| compound | space group | system | functional | remark | result |
|---|---|---|---|---|---|
| w-AlN | - | Ca_Al-B_Al, charge +1, spin 1, about C1 symmetry, nucleus: Ca with 5 N at 2.18 to 2.92 Å, part of the defect, 2.92 Å from the atom with the most spin | hybrid DFT (HSE06) | - | quadrupole coupling eQVzz/h of ⁴³Ca -4.13 MHz; field-gradient asymmetry η 0.48; net spin on the atom (in its Voronoi cell) 0.048 electrons; net s spin on the atom (in its PAW sphere) 0.006 electrons; net p spin on the atom (in its PAW sphere) 0.011 electrons; net d spin on the atom (in its PAW sphere) 0.031 electrons |
| monoclinic HfO2(-111) with hydroxyl coverages of 2.3 OH/nm² (terminal) and 2.3 OH/nm² (bridging) | - | reaction O-AlMe(OiPr)* + H2O → O-Al(OH)(OiPr)* + CH4 (co-reactant's ligand exchange; following O-H* + AlMe2(OiPr) → O-AlMe(OiPr)* + CH4; the grafted Al is bonded to one O and one OH of the surface), 1.31 nm² cell | ωB97M-V//r2SCAN+rVV10 | not checked against measurements | adsorption energy before reaction (negative if bound) -1.40 eV; reaction energy (from the separated reactants to the separated products) -1.40 eV; reaction energy (from the separated reactants to the adsorbed products, before desorption) -1.72 eV; desorption energy of the gaseous product 0.33 eV |
| V_O near the a-Al2O3/bixbyite-In2O3(001) interface | - | 4.0 Å into the amorphous Al2O3 from interface 1, at a site bonded to 3 Al, Fermi level at the VBM of bixbyite In2O3, against O2 molecules | hybrid DFT (HSE06) | one site in one model; not checked against measurements | formation energy (charge +1) 2.69 eV; formation energy (charge 0) 5.74 eV |
| gaseous Co(OAc)3 | - | name: tris(acetato)cobalt | ωB97M-V without VV10//ωB97X-D3(BJ) | - | dipole moment 0.15 D |
| bare GaN(000-1)-2×2 surface with Ga adatoms | - | neutral Ca atom on Ga's site, 1.05 nm² cell | r2SCAN+rVV10 | the polar slab has an unscreened field | mean length of the Ca atom's bonds to the host (in an adatom's place) 2.31 Å; mean length of the Ca atom's bonds to the host (in the second atomic layer) 2.32 Å; mean length of the Ca atom's bonds to the host (in the fourth atomic layer) 2.23 Å; mean length of the Ca atom's bonds to the host (in the sixth atomic layer) 2.37 Å |
| dissociation of adsorbed SiHCl into adsorbed SiCl and H on Si/Ti-terminated C54 TiSi2(131) (a < b < c setting) | - | - | RPBE//rev-vdW-DF2 | not checked against measurements | reaction energy (each species adsorbed separately) 0.20 eV |
| a-InGaO (In:Ga = 1:5) | - | Ga atom (bonded to 5 O; 3.07 Å from the defect) at an O vacancy (charge 0; the missing O was bonded to 1 In and 2 Ga; nearest metals In at 1.8 Å, Ga at 1.8 Å, Ga at 3.0 Å, Ga at 3.1 Å and Ga at 3.5 Å) | HSE06 on r2SCAN geometries | such values missed their lab check; a learned potential made the glass | quadrupole coupling C_Q of ⁷¹Ga -23.2 MHz |
| Ga-site vacancy close to the HfO2/GaN(0001) interface | - | 0.9 Å into the GaN from interface 1, the Ga face, (0001), of GaN against HfO2, at a site bonded to 3 N + 1 O | DFT (r2SCAN) | one site in one model; a metastable level in HSE06; includes a wider rearrangement of the stack; the same calculation in HSE06 missed its lab check | transition level above valence band of GaN (0/-1) 0.56 eV |
| Q³ α-cristobalite SiO2(101) surface (4.9 SiOH nm⁻²) | - | band of the O-C stretch of CH3 bonded to O (mixed with the Hf-O stretch of O bonded to C and Hf; the highest in wavenumber of 3 such; one mode per cell) at the reacting site before the step O-Hf(OMe)3* + H2O → O-Hf(OH)(OMe)2* + MeOH (earlier: Hf(OMe)4 monomer binds at O-H and loses OMe as MeOH), 1.6 nm² cell | DFT (PBEsol) | - | mean length of the stretching bonds 1.395 Å |
| clean Si(100)-p(2×2) (buckled dimers) + 13.5 F/nm² | - | one impact of a neutral 50 eV Ar atom, incident at 30° from the normal, on a line that passes 1.53 Å from F 1.0 Å above the top and 1.74 Å from F 0.9 Å above the top, slab at 0 K | r2SCAN molecular dynamics | not checked against measurements; one trajectory, not a mean | kinetic energy of the reflected Ar 0.61 eV; share of its energy that the reflected Ar keeps 1.2 %; exit angle of the reflected Ar (from the normal) 25 degrees; scattering angle of the reflected Ar (from its incident direction) 125 degrees |
| m-ZrO2 | - | F_i-Al_Zr, charge -1, spin 1/2, about C1 symmetry, nucleus: Zr with 8 O at 2.05 to 2.36 Å, 2.23 Å from the atom with the most spin | PBEsol on HSE06 geometries | this charge is never the stable one; the isotropic part lacks core polarization | axial ⁹¹Zr hyperfine coupling b (A∥ = a + 2b) 0.35 MHz |
| clean NiSi(010) (Pnma setting, b the shortest axis) | - | N atom (in C2H6N; bonded to 2 C, and to Si and Ni of the surface) of reacted Ta(NMe2)5 (split into C8H24N4Ta (on Ni and Si) and C2H6N (on Ni and Si)), coverage 0.44 per nm² | r2SCAN ΔSCF on r2SCAN+rVV10 geometries | not checked against measurements; the thin slab distorts; the surface is metastable, as it has a lower form; other products may be lower | core-level N 1s binding-energy shift (relative to N bonded to 2 C and Ta in gaseous Ta(NMe2)5, a mean over 5 such atoms, after adding the adsorbate-free surface's work function) 0.74 eV; initial-state part of the N 1s shift (relative to N bonded to 2 C and Ta in gaseous Ta(NMe2)5, a mean over 5 such atoms, after adding the adsorbate-free surface's work function) 2.77 eV; final-state (screening) part of the N 1s shift (relative to N bonded to 2 C and Ta in gaseous Ta(NMe2)5, a mean over 5 such atoms, after adding the adsorbate-free surface's work function) -2.03 eV |
| 4H-SiC | P63mc | Mg on Si's site next to vanadium (V, which isn't a vacancy) on Si's site, 4H polytype, charge +1, spin 1, on the hexagonal site of Si and the quasi-cubic site of Si, about Cs symmetry, nucleus: Si with 4 C at 1.85 to 1.88 Å, 1.85 Å from the atom with the most spin, mean of 2 alike | r2SCAN on HSE06 geometries | the isotropic part lacks core polarization | isotropic ²⁹Si hyperfine coupling a 11.7 MHz; axial ²⁹Si hyperfine coupling b (A∥ = a + 2b) -0.44 MHz |
| wurtzite AlN(0001) sandwiched between short-circuited Ru(0001) electrodes | - | 8 cation planes thick, hcp Ru strained to fit the film, abrupt single-domain model, with 1/3 N added for each outermost cation at its top interface, polarized away from the top interface | r2SCAN+rVV10 | not checked against measurements | out-of-plane polarization in the film's middle as a share of the bulk's 101 % |
| CoSi | No. 198 | V_Si–Cl complex, Cl next to 7 Co and 3 Si | DFT (r2SCAN) | rough, from a coarse k-mesh | relaxation volume 6.6 Å³ |
| the reaction Rh(hfac)(CO)2* → Rh(hfac)(CO)* + CO* on Rh(211) precovered with 5.6 O per nm² | - | 1.78 nm² cell, hfac: hexafluoroacetylacetonate | harmonic transition-state theory on optB88-vdW//rev-vdW-DF2 | the same calculation in rev-vdW-DF2 missed its lab check on clean surfaces' barriers; may be too fast, as any rise to the separated fragments isn't counted | log10 of the forward rate constant in s⁻¹ (200 °C) 10.9; log10 of the forward rate constant in s⁻¹ (300 °C) 11.3; log10 of the forward rate constant in s⁻¹ (400 °C) 11.5; log10 of the reaction probability per collision from the gas (300 °C, if the layer doesn't block it) 0.0 |
| a-InGaO (In:Ga = 3:1) | - | O atom (bonded to 3 In and 1 Ga; 4.00 Å from the defect) at interstitial H (charge -1; as H on metal; nearest metals Ga at 1.7 Å, In at 2.3 Å, Ga at 2.9 Å, Ga at 3.2 Å and In at 3.3 Å) | LAK on r2SCAN geometries | such values missed their lab check; a learned potential made the glass; usually not the lowest form at this charge | quadrupole coupling C_Q of ¹⁷O -2.45 MHz |
| CCCHC(CF)O adsorbate on Al/Cu-terminated θ-phase CuAl2(101) | - | - | RPBE//rev-vdW-DF2 | the same calculation in rev-vdW-DF2 missed its lab check | formation energy (against CH4(g), H2O(g), HF(g) and H2(g)) 10.03 eV |
| wurtzite GaN (0001) film sandwiched between short-circuited SrO-terminated SrNbO3(001) electrodes | - | 8 cation planes thick, cubic perovskite SrNbO3 strained to fit the film, abrupt single-domain model, planes counted from the interface that the polarization points away from | r2SCAN+rVV10 | not checked against measurements; an electrode reconstructed | density of states at the Fermi level in cation plane 7 0.0052 per eV per cation; density of states at the Fermi level in cation plane 8 0.015 per eV per cation |
| MoTe2 (2H polytype, P63/mmc) containing 5.4×10²⁰ Hf atoms per cm³ on 4.17% of its Mo lattice sites | - | bulk layered crystal, periodic array of neutral dopants, at the undoped r2SCAN+rVV10 lattice, site symmetry mm2, no spin-orbit coupling | LAK on r2SCAN+rVV10 geometries | not checked against measurements; another form is close in energy, and other methods may prefer it | shift of the valence band edge on doping (aligned at the host's cores) 0.080 eV; spectral weight kept by the valence band edge 71 %; share of the valence band edge on Hf 2.4 %; spin splitting of the valence band edge (minority minus majority) 0.213 eV; shift of the conduction band edge on doping (aligned at the host's cores) 0.030 eV; spectral weight kept by the conduction band edge 91 % |
| the reaction Ir(EtCp)* → Ir* + (EtCp)* on Ir(211) | - | - | harmonic transition-state theory on rev-vdW-DF2 | this method missed its lab check on barriers; an adsorbate's ring lies on the surface, and has nearly left its metal; the saddle has no imaginary mode on a rigid slab; the barrier may be too low, as DFT didn't follow the whole path; a much lower path may exist | log10 of the forward rate constant in s⁻¹ (200 °C) -1.0; log10 of the forward rate constant in s⁻¹ (300 °C) 1.5; log10 of the forward rate constant in s⁻¹ (400 °C) 3.3 |
| amorphous In-Zn oxide (In:Zn = 1:2) | - | O atom (bonded to 2 In and 2 Zn; 3.74 Å from the defect) at an O vacancy holding two H (charge +2; as one H on metal and a hydroxyl; the missing O was bonded to 1 In and 3 Zn; nearest metals Zn at 1.9 Å, Zn at 2.0 Å, In at 2.2 Å, Zn at 2.2 Å and Zn at 2.8 Å) | HSE06 on r2SCAN geometries | such values missed their lab check; a learned potential made the glass | quadrupole coupling C_Q of ¹⁷O -2.16 MHz |
| Cl elimination from adsorbed SiH2Cl2 to adsorbed SiH2Cl on Si-terminated TaSi2(10-12) already carrying 9.2 Cl/nm² | - | 1.53 nm² cell | harmonic transition-state theory on RPBE//rev-vdW-DF2 | the layer has a lower arrangement that the search missed; the surface itself rearranges; counts from the reactant's rearranged layer; the top may be too high, as its layer is in a higher form than the reactant's; may include a further rebuilding of the surface; the layer is metastable; only an estimate, as no saddle converged | log10 of the reaction probability per collision from the gas (300 °C, if the layer doesn't block it) -42.3 |
| Mo | No. 229 | Cu on one Mo site paired with F displaced from the center of a second, vacant Mo site, 108-site supercell | PBEsol on rescaled r2SCAN geometries | the same calculation in r2SCAN missed its lab check on indium's pairs in Cu and Ag; may include binding to the vacancy beside F; the interaction reaches far, so further shells and periodic images may matter | binding energy (of the most stable configuration found, positive if they attract) 0.533 eV |